HSE06 gives the O_{i}-O_{i} complex in corundum (Al2O3) (charge -1, spin 1/2, about C1 symmetry, nucleus: O with 4 Al at 1.83 to 1.99 Å, 2.29 Å from the atom with the most spin) (remark: this charge is never the stable one) a principal component of A(¹⁷O) with the smallest absolute value of -6.82 MHz, a ¹⁷O A-tensor eigenvalue of intermediate magnitude of -6.97 MHz, a ¹⁷O principal hyperfine coupling constant (largest in magnitude) of -16.8 MHz and a core correction A_1c to the ¹⁷O Fermi-contact hyperfine coupling of 2.29 MHz.
HSE06 predicts that the F_{O}-H_{i} complex in alpha-quartz SiO2 (charge +1, spin 1/2, about C1 symmetry, nucleus: O with 2 Si at 1.61 to 1.62 Å, 2.27 Å from the atom with the most spin) (remark: this charge is never the stable one) has a principal component of A(¹⁷O) with the smallest absolute value of -9.95 MHz, a ¹⁷O A-tensor eigenvalue of intermediate magnitude of -10.0 MHz, a ¹⁷O principal hyperfine coupling constant (largest in magnitude) of -26.9 MHz and a core correction A_1c to the ¹⁷O Fermi-contact hyperfine coupling of 4.10 MHz.
HSE06 gives the C_{O}-N_{O} complex in monoclinic HfO2 (space group P21/c, #14) (charge 0, spin 1/2, on the O site with 4 Hf at a mean 2.20 Å and the O site with 3 Hf at a mean 2.08 Å, about C1 symmetry, nucleus: O with 3 Hf at 2.02 to 2.14 Å, 2.92 Å from the atom with the most spin) (remark: this charge is never the stable one) a principal component of A(¹⁷O) with the smallest absolute value of -4.87 MHz, a ¹⁷O A-tensor eigenvalue of intermediate magnitude of -5.00 MHz, a ¹⁷O principal hyperfine coupling constant (largest in magnitude) of -16.5 MHz and a core correction A_1c to the ¹⁷O Fermi-contact hyperfine coupling of 2.93 MHz.